DFT results

Formula, Space group, Functional, Remark, Conduction-band effective mass [m0]
Na₂MoO₂S₂, C2/c, LDA, -, 1.37
Lu₂SSe₂, Immm, PBEsol, -, 0.33
Pb2CdO2ICl, Cm, r²SCAN+rVV10, -, 0.51
cesium lead iridium hydride CsPbIrH₆, P3m1, mBJ, -, 1.05
Na₂PbSe₂O₈, R3̄m, mBJ, -, 0.58
KAgNaIrH₆, F4̄3m, PBEsol, -, 0.51
ZnSiN2, I-42d, HSE06, -, 0.36
ordered AlAs₀.₅Sb₀.₅, P3m1, PBEsol, -, 0.10
Mg₂Cd₄S₃Se₃, Cm, r2SCAN, doubtful, 0.25
TlPS2TeSe, P1, SCAN+rVV10, doubtful, 0.28
PbMgCd₂Zn₂Se₆, Cm, HSE06, -, 0.32
ordered Rb₁.₅K₀.₅Te, P4̄m2, PBEsol+D3, -, 0.28
Li₄OI₂, I4/mmm, r2SCAN, -, 0.67
Li3GaP2O8, C2/m, PBEsol, -, 0.59
Cs₂SeF₄Cl₂, I4/m, TPSS, doubtful, 2.16
silver strontium tin chloride Ag₂SrSnCl₆, R3, HSE06, -, 1.33